clean Ag(111), surface Ag atom (bonded to 9 Ag, and to Cl of the adsorbate; level with the adsorbate-free surface's top heavy atom; one of 3 alike) beside the adsorbed product of the step MoO2Cl2 → MoO2Cl* + Cl*, 0.87 nm⁻² coverage; RPBE ΔSCF on r2SCAN+rVV10 geometries (remark: its lab check passed, but had no case like this; the product may have lower forms); binding energy of the Ag 3d5/2 photoemission line (zero at the Fermi level, calibrated using one measured line): 368.09 eV; ΔBE(Ag 3d5/2) vs. the substrate peak: -0.23 eV